Simulation summary

Formula & Symmetry & System & Method & Result \\
\hline
La2Ga2Sn & P4/mbm & neutral Sn vacancy, 30-atom cell & r²SCAN & average DOS within approximately ±0.4 eV of the Fermi level 0.642 states/eV per atom \\
tetra-auricupride (AuCu) & - & Y-on-Au substitution, 1 out of 16 & PBEsol & average DOS within approximately ±0.4 eV of the Fermi level 0.315 states/eV per atom \\
InGa$_{3}$As$_{3}$Bi & No. 8 & - & r²SCAN & average DOS within approximately ±0.4 eV of the Fermi level 0.150 states/eV per atom \\
Au-Ag compound AuAg$_{3}$ & No. 139 & Cu-on-Au substitution, 1 out of 8 & HSEsol & average DOS within approximately ±0.4 eV of the Fermi level 0.229 states/eV per atom \\
Ca2Cu4AlGe3 & P-4m2 & - & LDA & average DOS within approximately ±0.4 eV of the Fermi level 0.392 states/eV per atom \\
Rh-Cu-In compound RhCu$_{2}$In & No. 123 & Ge-on-In substitution, 1 out of 8 & HSE06 & average DOS within approximately ±0.4 eV of the Fermi level 0.206 states/eV per atom \\
Zn3Al4Ga & R-3m & - & PBEsol & average DOS within approximately ±0.4 eV of the Fermi level 0.331 states/eV per atom; highest phonon frequency at q = 0 for the cell used in the calculation 307.2 cm^-1 \\
Sn2Ge7C3 & Cm & Si substituting for C (site 2 of 3), 1 in 9 & HSE06 & average DOS within approximately ±0.4 eV of the Fermi level 0.036 states/eV per atom \\
NbW$_{3}$S$_{7}$Se & No. 156 & neutral W vacancy (site 1 of 3), simulation box of 36 atoms & vdW-DF-cx & average DOS within approximately ±0.4 eV of the Fermi level 0.370 states/eV per atom \\
Ir-Co-Pt compound IrCo$_{6}$Pt & No. 47 & neutral Pt vacancy, simulation box of 32 atoms & PBEsol & average DOS within approximately ±0.4 eV of the Fermi level 1.298 states/eV per atom; spin polarisation in the vicinity of the Fermi level -40.12 %; net spin magnetic moment per cell 41.75 μ_B; largest local magnetic moment (spin contribution) 1.811 μ_B \\
Ta-Ti-Ru compound TaTiRu$_{6}$ & No. 25 & - & HSE06 & average DOS within approximately ±0.4 eV of the Fermi level 0.701 states/eV per atom \\
NbMo2Se4Te2 & - & sheet & PBEsol & average DOS within approximately ±0.4 eV of the Fermi level 0.439 states/eV per atom \\
CaZn2Al2 & Cmme & Ge substituting for Al (5-fold site), 1 in 12 & BEEF-vdW & average DOS within approximately ±0.4 eV of the Fermi level 0.324 states/eV per atom \\
Sc-Zr-Sn compound ScZr$_{3}$Sn$_{2}$ & No. 115 & Sb-on-Sn substitution, 1 out of 8 & PBEsol & average DOS within approximately ±0.4 eV of the Fermi level 0.871 states/eV per atom \\
yttrium silver germanide (Y$_{2}$AgGe$_{2}$) & No. 127 & - & BEEF-vdW & average DOS within approximately ±0.4 eV of the Fermi level 0.463 states/eV per atom \\
ordered HfS$_{1.25}$Te$_{0.75}$ & No. 6 & Sb-on-Te substitution (site 3 of 3), 1 out of 6 & SCAN+rVV10 & average DOS within approximately ±0.4 eV of the Fermi level 0.160 states/eV per atom \\